Computed values

Ir4CuGa3(100) surface [I4/mmm, no. 139]; DFT (r2SCAN); surface energy per unit area 1.9 J m⁻²
calcium sulphate [Pnma, no. 62]; diffusion Monte Carlo on cohesion (with LDA's fixed nodes, against r²SCAN); ΔE_coh (DMC − DFT) -0.11 eV atom⁻¹